| compound | space group | case | method | remark | result |
|---|---|---|---|---|---|
| 4H-SiC | P63mc | H–H defect pair (H_i–H_i), M_tot = 1 μ_B at q = -1, M_tot = 0 μ_B at q = -2 | HISS | one charge is never the lowest (negative U); the pair isn't bound at some charges; such barriers missed their lab check, and real ones can be far lower | classical electron trapping barrier from configuration-coordinate potential energy curves, defect charge -1 before capture 0.27 eV; Marcus-theory energy barrier to electron capture, initial charge -1 0.31 eV; E_b (Marcus), hole capture, q = -2 0.31 eV |
| gas-phase reaction SnCl3(OAc) → SnCl3 + OAc | - | - | a collision-limit estimate on ωB97M-V//PBE0-D3(BJ) | not checked against measurements | log10 k_∞ (s⁻¹), upper bound, 200 °C -19.9; log10 k_∞ (s⁻¹), upper bound, 300 °C -13.0; log10 k_∞ (s⁻¹), upper bound, 400 °C -8.1 |
| gas-phase dissociation IrCp(CO)(NCMe)⁺ → IrCp(CO)⁺ + MeCN | - | NCMe: acetonitrile | ωB97M-V//ωB97X-D3(BJ) | not checked against measurements | dissociation energy at 0 K 2.51 eV |
| MoSi2 | I4/mmm | unsupported nanowire of diameter 1.26 nm with its axis along [110], made, 42 atoms per unit cell, composition Mo14Si28 | PBEsol on rescaled r2SCAN geometries | functionals differ widely on its moments; its moments gain little, and may vanish with more k-points | Fermi-level DOS per atom 0.716 states/(eV atom) |
| gas-phase reaction [Ca(acac)2]2 → 2 Ca(acac)2 | - | acac: acetylacetonato | a collision-limit estimate on r2SCAN-D4//PBE0-D3(BJ) | not checked against measurements | log10 k_∞ (s⁻¹), upper bound, 200 °C 0.7; log10 k_∞ (s⁻¹), upper bound, 300 °C 4.0; log10 k_∞ (s⁻¹), upper bound, 400 °C 6.2 |
| ZnO | - | native O interstitial (O_i), charge 0, C1 but nearly Cs symmetry, local vibrational mode: the 2nd highest of 4, mostly of atoms other than the defect's O | PBEsol at r2SCAN's lattice | its lab check passed, but had no case like this; may lie within the host's longitudinal optical band | harmonic vibrational wavenumber 598 cm⁻¹ |
| aqueous cleavage of the B-N bond of B(OH)2-NHB(NH2)2 (a cluster model of boron nitride) by HF2⁻ | - | 3 added explicit waters, c(etchant) = 1 mol/L, along the associative path | LC-ωPBE-D3(BJ)/SMD//B3LYP-D4 | this method missed its lab check | Gibbs free energy of activation ΔG‡ at 25 °C for the greatest climb from the reactants or any previously reached minimum 63.5 kJ/mol; log10 of the Eyring rate constant per bond (s⁻¹) at 25 °C and 1 M etchant 1.7 |
| slab model of the orthorhombic Pca21 ZrO2 (101) surface (free-standing, 8 cation layers) | - | c-axis polarization, 4 H2O added to each side of the slab, in-plane cell area 37 Å² | r2SCAN on r2SCAN+rVV10 geometries | not checked against measurements; it may have no barrier to the lower form; some molecules are loosely bound and turn easily; sensitive to the arrangement of H; only metastable | E_vac at the face with positive polarisation charge referenced to E_vac at the face with negative polarisation charge -2.91 eV |
| gas-phase dissociative ionization e⁻ + BCl3(NMe3) → BCl3⁺ + NMe3 + 2 e⁻ | - | - | ωB97M-V//ωB97X-D3(BJ) | not checked against measurements | reaction threshold energy from thermochemistry at 0 K 12.75 eV |
| bare Ru(0001) slab | - | (cyclopentadienyl)tris(dimethylamido)hafnium adsorbed on a full inhibitor layer of acetic acid (bound by AcOH → C2H3O2* + ½ H2; 7.6 per nm²), surface cell area 1.57 nm² | optB88-vdW//r2SCAN+rVV10 | not checked against measurements | molecular adsorption energy, E(surface + molecule) − E(surface) − E(molecule) -0.78 eV |
| gas-phase abstraction Ru(CH2CHCHCH2)(PhEt) + H → Ru(cyclo[C(CHCH3)CHCHCHCHCH])(CH2CHCHCH2) + H2 | - | PhEt: ethylbenzene | transition-state theory with Eckart tunneling on ωB97M-V//ωB97X-D3(BJ) | not checked against measurements | log₁₀ of the second-order rate constant (cm³ molecule⁻¹ s⁻¹) in the infinite-pressure limit at 100 °C -13.8; log₁₀ of the second-order rate constant (cm³ molecule⁻¹ s⁻¹) in the infinite-pressure limit at 200 °C -13.2; log₁₀ of the second-order rate constant (cm³ molecule⁻¹ s⁻¹) in the infinite-pressure limit at 300 °C -12.8; log₁₀ of the second-order rate constant (cm³ molecule⁻¹ s⁻¹) in the infinite-pressure limit at 400 °C -12.4 |
| an isolated pair of neutral Nb and Sb atoms | - | lowest electronic state found, relative to the separate atoms | scalar-relativistic LDA | not checked against measurements | potential energy of interaction with the atoms 0.8 Å apart 596.3 eV; potential energy of interaction with the atoms 0.9 Å apart 369.9 eV; potential energy of interaction with the atoms 1 Å apart 239.3 eV; potential energy of interaction with the atoms 1.1 Å apart 158.6 eV; potential energy of interaction with the atoms 1.2 Å apart 106.0 eV; potential energy of interaction with the atoms 1.3 Å apart 70.86 eV |
| second transition state in the aqueous cleavage of the Si-N bond of Si(NH2)2(OH)-N(SiH3)2 (a cluster model of silicon nitride) by acid hydrolysis with H3O⁺ | - | 3 further explicit waters, etchant at 1 mol/L, associative path; at this point: 3 H transfers | B3LYP-D4/C-PCM | - | Si–N(leaving group) distance 1.756 Å; imaginary-mode frequency ν_i (magnitude) 370 cm⁻¹ |
| amorphous In-Ga-Zn oxide (In:Ga:Zn = 4:2:3) | - | Ga atom (neighbours O at 1.82, 1.91 and 1.95 Å; H at 1.57 Å; nearest metal Zn at 2.97 Å; 1.57 Å from the defect) at an O vacancy holding one H (charge -1; as H on metal; the missing O was bonded to 1 In, 1 Ga and 1 Zn; nearest metals Zn at 1.8 Å, In at 1.8 Å, In at 2.8 Å, In at 2.9 Å and Ga at 3.1 Å) | HSE06 on r2SCAN geometries | such values missed their lab check; a learned potential made the glass; metals trap two of the electrons, and in HSE06 such forms are almost never as stable as charge +1 | ⁷¹Ga quadrupole coupling C_Q (eQV_zz/h) -25.0 MHz; quadrupolar asymmetry parameter η_Q 0.80 |
| a-InZnO (In:Zn = 1:5) | - | Zn atom (bonded to 4 O; 3.52 Å from the defect) at an O vacancy holding one H (charge -1; as H on metal; the missing O was bonded to 3 In; nearest metals In at 2.1 Å, In at 2.1 Å, In at 2.3 Å, In at 3.5 Å and Zn at 3.5 Å) | LAK on r2SCAN geometries | such values missed their lab check; a learned potential made the glass; it may ionize in a larger cell; metals trap two of the electrons, and in HSE06 such forms are almost never as stable as charge +1 | ⁶⁷Zn quadrupole coupling C_Q (eQV_zz/h) 24.1 MHz |
| aqueous-phase hydrolysis of the Si-O linkage by water in the SiF3-OSi(OH)3 cluster representing SiO2 | - | neat H₂O, associative path, 3 added explicit H₂O | ωB97M-V/C-PCM//B3LYP-D4 | this method missed its lab check; in ωB97M-V/SMD it lies below a neighboring minimum, so is no barrier from that side | Gibbs free energy of the second transition state (H transfer) relative to the separated reactants at 25 °C 13.3 kJ/mol |
| a-In–Ga–Zn–O with cation ratio In:Ga:Zn = 4:1:1 | - | O atom (bonded to 1 In and 2 Ga; to 2 In and 2 Ga without the defect; 3.56 Å from the defect) at an O vacancy holding two H (charge 0; as two H on metals; the missing O was bonded to 3 In and 1 Ga; nearest metals In at 2.2 Å, In at 2.2 Å, In at 2.2 Å, Ga at 2.3 Å and In at 3.1 Å) | HSE06 on r2SCAN geometries | such values missed their lab check; a learned potential made the glass | ¹⁷O C_Q 4.59 MHz |
| a-InZnO (In:Zn = 1:1) | - | O atom (bonded to 1 In and 3 Zn at 1.95 to 2.24 Å), quenched structure 2, no defects | r2SCAN with semicore states | such values missed their lab check; a learned potential made the glass | ¹⁷O C_Q 2.73 MHz |
| a-In–Ga–Zn–O with cation ratio In:Ga:Zn = 1:1:4 | - | O atom (bonded to 2 In and 2 Zn; 2.78 Å from the defect) at an O vacancy holding one H (charge +1; as H on metal; the missing O was bonded to 1 In and 3 Zn; nearest metals Zn at 1.9 Å, Zn at 1.9 Å, Zn at 1.9 Å, In at 2.4 Å and Zn at 3.4 Å) | r2SCAN meta-GGA | such values missed their lab check; a learned potential made the glass; the sign means little, as η is near 1 | ¹⁷O C_Q -2.14 MHz; quadrupolar asymmetry parameter η_Q 0.90 |
| rutile TiO2 | P42/mnm | vacancy of O, charge +1, spin 1/2, about Cs symmetry, nucleus: Ti with 6 O at 1.87 to 2.02 Å, 2.82 Å from the atom with the most spin | DD-PBE0 on HSE06 geometries | the defect's images may have set the spin's place; its structure isn't quite that of the measured centre | ∫(ρ↑ − ρ↓) dV over the atom's Voronoi cell 0.137 electrons |
| the aqueous cleavage of the Si-C bond of Si(CH2SiH3)F2-CH2SiH3 (a cluster model of SiC or SiCO) by acid hydrolysis with H3O⁺ | - | 3 further explicit waters, etchant at 1 mol/L, direct path with no adduct | ωB97M-V/SMD//B3LYP-D4 | this method missed its lab check; probably too high, as the hydronium must stay beside the bond | Gibbs free energy of activation ΔG‡ at 25 °C for the greatest climb from the reactants or any previously reached minimum 191.6 kJ/mol; log10 of the Eyring rate constant per bond (s⁻¹) at 25 °C and 1 M etchant -20.8; log10 of the bimolecular Eyring rate constant per bond (L mol⁻¹ s⁻¹, 25 °C, dilute limit) -20.8 |
| Li2AgIn | F-43m | r2SCAN-relaxed structure | LAK + Boltzmann transport with a constant mean free path | the same calculation in r2SCAN missed its lab check | apparent Hall density at T = 295 K based on the magnitude of the average R_H 9.15 ×10²² cm⁻³; μ_H(295 K) per nm of mean free path 0.704 cm²/Vs |
| amorphous InGaZnO4 with a low mass density of 4.75 g cm⁻³ | - | Zn atom (bonded to 4 O; 3.77 Å from the defect) at interstitial H (charge -1; as a hydroxyl; nearest metals Ga at 2.3 Å, Zn at 2.5 Å, Ga at 2.7 Å, Ga at 2.8 Å and Zn at 3.0 Å) | r2SCAN meta-GGA | such values missed their lab check; a learned potential made the glass; it may ionize in a larger cell; metals trap two of the electrons, and in HSE06 such forms are almost never as stable as charge +1; includes a lasting rearrangement of the glass | ⁶⁷Zn quadrupole coupling C_Q (eQV_zz/h) 38.1 MHz; quadrupolar asymmetry parameter η_Q 0.23 |
| the aqueous cleavage of the Si-O bond of SiH2(OH)-OSiH3 (a cluster model of hydrogen silsesquioxane) by OH⁻ | - | 3 further explicit waters, etchant at 1 mol/L, associative path | ωB97M-V/C-PCM//B3LYP-D4 | this method missed its lab check | Gibbs free energy of activation ΔG‡ at 25 °C for the greatest climb from the reactants or any previously reached minimum 39.6 kJ/mol; log10 of the Eyring rate constant per bond (s⁻¹) at 25 °C and 1 M etchant 5.9 |
| zinc blende Si0.5Ge0.5 | F-43m | interstitial Ni atom (Ni_i), ordered alloy, at the energy minimum of the migration path | r2SCAN meta-GGA | not checked against measurements | lowest eigenvalue of the elastic dipole tensor in charge state 0 (positive for lattice expansion) 2.1 eV; intermediate eigenvalue of the elastic dipole tensor in charge state 0 (positive for lattice expansion) 2.1 eV; P_1 in the 0 charge state (elastic dipole principal values ordered P_1 ≥ P_2 ≥ P_3, positive for dilatation of the crystal) 4.8 eV |
| hydroxylated α-Al2O3(0001) surface with 15.3 bridging OH groups per nm² | - | band of the O-H stretch of OH bonded to two Al (mixed with the O-H stretch of weakly hydrogen-bonded OH bonded to two Al; one mode per cell) at the reacting site after the step O-H* + SiH2Cl2 → O-SiH2Cl* + HCl, 1.4 nm² surface cell | rev-vdW-DF2 | such values missed their lab check in r2SCAN+rVV10; the product may have lower forms | ω_harm 3649 cm⁻¹ |
| a-In–Ga–Zn–O with cation ratio In:Ga:Zn = 3:2:1 | - | O atom (bonded to 2 In, 1 Ga and 1 Zn at 1.95 to 2.19 Å), quenched structure 2, no defects | r2SCAN with semicore states | such values missed their lab check; a learned potential made the glass | ¹⁷O C_Q 1.80 MHz |
| complex of one oxygen vacancy and 2 hydrogen atoms near the a-Al2O3/a-InGaZnO4 interface | - | 0.7 angstroms inside the InGaZnO4 (amorphous) from interface 2 | r2SCAN meta-GGA | one site in one model; a lower structure may be missing; not checked against measurements | energy released on binding 2 free H atoms at constant charge +2 5.83 eV |
| ZrN | Fm-3m | Si interstitial migration | HSE06 on r2SCAN geometries | not checked against measurements; a lower path may be missing; a hybrid on so coarse a k-mesh is unreliable in a metal | barrier to long-range 3D migration 3.15 eV |
| reaction MoOCl3(g) + e⁻ → MoCl3⁺(g) + O⁻(g) + e⁻ | - | - | ωB97M-V//ωB97X-D3(BJ) | not checked against measurements | reaction threshold energy from thermochemistry at 0 K 13.44 eV |
| pristine TiN (100) facet | - | O atom (bonded to N, and to Ti of the surface) of intact adsorbed NO, 0.86 nm⁻² coverage | r2SCAN on r2SCAN+rVV10 geometries | - | O Bader charge (ground state) -0.70 e; net Bader charge of the core-ionized oxygen atom, core-hole charge included -0.51 e; ΔN_Bader of the adsorbate (core-hole state minus ground state, overestimates charge transfer) 0.81 |
| the gas-phase insertion AlCl3 + SiCl2 → Al(SiCl3)Cl2 | - | - | collision-limit rate theory on ωB97M-V//ωB97X-D3(BJ) | this method missed its lab check on rates; no saddle was found, and the real rate may be far lower; may be far slower at low pressure | log10 per-collision reaction probability (upper bound, 400 °C, high-pressure limit) -0.1 |